DFT results

Formula	System	Theory	Remark	E_ads before reaction (negative = bound) [eV]	ΔE_rxn (separated reactants → separated products) [eV]	ΔE_rxn from separated reactants to products still adsorbed on the surface [eV]	ΔE_des (gaseous product) [eV]
(101)-oriented alpha-cristobalite SiO₂ with a silanol number of 4.9 OH/nm2 (all single silanols)	reaction O-H* + SnI4 → O-SnI3* + HI (first ligand exchange), 1.63 nm² supercell	HSE06-D3(BJ)//r²SCAN+rVV10 with a ωB97M-V cluster correction	not checked against measurements	-0.94	0.22	-0.17	0.38